Computed values

With MACE-MPA-0 (machine-learned potential), we obtain for TiV5Pt2 (space group P-4m2) an incompressibility of 181 GPa.